First-principles data

Crystal  System  Method  Remark  Result
otherwise H-terminated Si(001)-(2×1) with rebonded SB steps  reaction Ga(CH3)3(g) → Ga(CH3)2* + CH3* (dissociative adsorption) at the two atoms of the upper terrace's last dimer (bare Si and bare Si), 4.73 nm² cell  HSE06-D3(BJ)//r²SCAN+rVV10  not checked against measurements; a bare dimer is flat rather than buckled in some state  adsorption energy before reaction (negative if bound) -0.76 eV; E(product) − E(separated reactants) -2.87 eV
alpha-cristobalite SiO2 (101) surface, single silanol coverage 4.9 /nm²  reaction Si-O-H* + HfCl4 → Si-O-HfCl3* + HCl (next cycle's ligand exchange; following O-H* + SiCl4 → O-SiCl3* + HCl and then O-SiCl3* + H2O → O-SiCl2(OH)* + HCl and then O-SiCl2(OH)* + H2O → O-SiCl(OH)2* + HCl and then O-SiCl(OH)2* + H2O → O-Si(OH)3* + HCl; the grafted Si is bonded to one O of the surface), 1.63 nm² cell  r²SCAN+rVV10  not checked against measurements  adsorption energy before reaction (negative if bound) -1.50 eV; reaction energy after desorption of the gaseous product, relative to the separated reactants -0.56 eV; ΔE_rxn from the separated reactants to the adsorbed products, prior to desorption -0.93 eV; desorption energy E_des (gaseous product) 0.38 eV